First-principles data

a (110)-oriented Rb2KOCl surface (space group Cmcm, orthorhombic) (film thickness 11.8 Å) was studied in GGA-PBEsol, where its surface energy equals 0.25 J/m2. Within MACE-MPA-0 (machine-learned potential), the (10-10) surface of HfAgZn (space group P-62m) (6.7 Å film) is found to have a surface energy of 1.45 J/m2. Within GGA-PBEsol, the (001) surface of TaNb11 (space group Immm) (9.8 Å film) is found to have a surface energy of 2.59 J/m2. a (100)-oriented Ru2CoNiAl4 surface (space group I4/mmm, tetragonal) (film thickness 10.4 Å) was studied in HISS (remark: doubtful: it includes the strain energy of another functional's geometry), where its surface energy equals 2.44 J/m2.